Crystal, System, Functional, Remark, Result
C on O's site near the interface of amorphous Al2O3 on β-Ga2O3(-201), 3.4 Å into the β-Ga2O3 from interface 1, DFT-r2SCAN, one site in one model; a metastable level in HSE06; includes a wider rearrangement of the stack; an unsure charge correction; its depth differs with its charge; the same calculation in HSE06 missed its lab check, (+4/+3) charge transition level above the VBM of β-Ga2O3 2.06 eV
oxygen vacancy close to the interface between amorphous SiO2 and (010) β-Ga2O3, "4.3 Å from interface 1 in a-SiO2, coordinated by 2 Si", HISS, one site in one model; a nearby site is lower; a lower state of another sort isn't counted; not converged with the cell's size; the same calculation in HSE06 missed its lab check, (+2/0) charge transition level above the VBM of β-Ga2O3 2.95 eV